Calculated properties

cubic AlOs [#221], H interstitial migration, at the top of the highest barrier on the 3D diffusion pathway, 3 Os and 2 Al neighboring H / r2SCAN meta-GGA / closest H-Os contact: 1.68 Å / closest H-Al contact: 1.76 Å / shortest distance from H to any Al site of the undistorted host lattice: 1.57 Å / hydrogen hopping distance: 1.23 Å